DFT results

According to r2SCAN+U, CoFe2In3AlO10 [P2/m] has a maximum atomic magnetic moment μ_max of 3.83 Bohr magnetons, a magnetisation μ0M of 0.00 T and an energy of the lowest non-ferromagnetic order relative to the ferromagnetic state of -138 meV per magnetic atom.
At the r2SCAN+rVV10 level, Ni2 S1 Te1 [#187] shows a formation energy per atom of -0.23 eV per atom.